First-principles data

GdNi12B6 (Cmc21) | r²SCAN | formation energy: -0.4 eV atom⁻¹